Task: estimate the r²SCAN+rVV10 result for Pt2SnVSe6 (No. 6) (remark: the magnetic order is undecided).
Answer: net spin moment 0.14 μB per atom

Task: estimate the r²SCAN+rVV10 result for Sb2B3N3TeI (P321).
Answer: net spin moment 0.00 μB per atom

Q: What does DFT (r2SCAN) give for Ta3AgSi (No. 129)?
A: The net spin moment is 0.00 μB per atom.

Q: What does r²SCAN+U give for SrLa2Cu3O7 (No. 55)?
A: The net spin moment is 0.00 μB per atom.

Task: estimate the DFT (r2SCAN) result for BaYbInF7 (P2/c) (remark: the magnetic order is undecided).
Answer: net spin moment 0.00 μB per atom

Task: estimate the DFT (r2SCAN) result for WSi3 (No. 70).
Answer: net spin moment 0.00 μB per atom

Q: What does r²SCAN+U+rVV10 give for Ni2W3Cl14 (No. 2)?
A: The net spin moment is 0.11 μB per atom.

Task: estimate the DFT (r2SCAN) result for SrBeGe (P63/mmc).
Answer: net spin moment 0.00 μB per atom

Q: What does r²SCAN+U give for manganese(IV) fluoride (MnF4) (No. 64)?
A: The net spin moment is 0.00 μB per atom.

Task: estimate the DFT (r2SCAN) result for Ba3YN3 (No. 147) (remark: the magnetic order is undecided).
Answer: net spin moment 0.02 μB per atom

Q: What does r²SCAN+rVV10 give for Hg2InSbTe2 (No. 156)?
A: The net spin moment is 0.00 μB per atom.

Task: estimate the DFT (r2SCAN) result for Ba4CaGe (No. 123).
Answer: net spin moment 0.00 μB per atom

Task: estimate the DFT (r2SCAN) result for CaZn2CoTe4 (No. 156) (remark: the magnetic order is undecided).
Answer: net spin moment 0.21 μB per atom

Q: What does r²SCAN+rVV10 give for YCuSe2 (P3m1)?
A: The net spin moment is 0.00 μB per atom.

Task: estimate the DFT (r2SCAN) result for platinum(II) fluoride (PtF2) (No. 14).
Answer: net spin moment 0.00 μB per atom

Q: What does DFT (r2SCAN) give for Ti2TaVN6 (No. 99)?
A: The net spin moment is 0.00 μB per atom.

Task: estimate the DFT (r2SCAN) result for Ta3WMn4 (Im-3m).
Answer: net spin moment 0.00 μB per atom

Task: estimate the DFT (r2SCAN) result for Y2Cu5Bi (No. 123).
Answer: net spin moment 0.00 μB per atom

Q: What does r²SCAN+U give for Sr8Ti5Tc3O24 (Pmmm)?
A: The net spin moment is 0.00 μB per atom.

Q: What does hybrid DFT (HSE06) give for Fe9F31 (No. 1)?
A: The net spin moment is 0.12 μB per atom.

Q: What does DFT (r2SCAN) give for Sc2SnGe (P63/mmc)?
A: The net spin moment is 0.00 μB per atom.

Task: estimate the DFT (r2SCAN) result for FeNi4Ga6 (No. 71).
Answer: net spin moment 0.00 μB per atom

Task: estimate the DFT (r2SCAN) result for PdSc2O4 (Cmce).
Answer: net spin moment 0.00 μB per atom

Task: estimate the r²SCAN+rVV10 result for ScAlNb2Te6 (No. 44).
Answer: net spin moment 0.00 μB per atom

Q: What does r²SCAN+U give for NiGe2O5 (No. 194) (remark: the magnetic order is undecided)?
A: The net spin moment is 0.25 μB per atom.

Q: What does r²SCAN+U give for Na2NiO2 (No. 139)?
A: The net spin moment is 0.00 μB per atom.

Q: What does hybrid DFT (HSE06) give for Ba2NbMoO6 (No. 225)?
A: The net spin moment is 0.00 μB per atom.

Q: What does DFT (r2SCAN) give for TaNb3Mn8Sn4 (Pm-3m)?
A: The net spin moment is 1.36 μB per atom.

Task: estimate the r²SCAN+U result for YCoMnO5 (No. 15).
Answer: net spin moment 0.00 μB per atom

Q: What does DFT (r2SCAN) give for YCu3O6 (No. 12)?
A: The net spin moment is 0.00 μB per atom.

Task: estimate the DFT (r2SCAN) result for Cu2Sb-type MnAlGe (P4/nmm).
Answer: net spin moment 0.80 μB per atom
Measurements on it find a saturation moment per atom of 0.567 μB (Cu2Sb type, spontaneous moment).

Task: estimate the DFT (r2SCAN) result for Nb5Co3 (No. 229).
Answer: net spin moment 0.57 μB per atom